- 4H-SiC in P63mc, Be on C's site, 4H polytype, charge +3, spin 1/2, on the quasi-cubic site of C, about C1 symmetry, nucleus: Si with 4 C at 1.87 to 1.89 Å, 3.07 Å from the atom with the most spin: r2SCAN on HSE06 geometries (remark: the isotropic part lacks core polarization) Si-29 contact hyperfine constant -34.3 MHz, ²⁹Si dipolar hyperfine coupling T (A∥ = a_iso + 2T) -0.89 MHz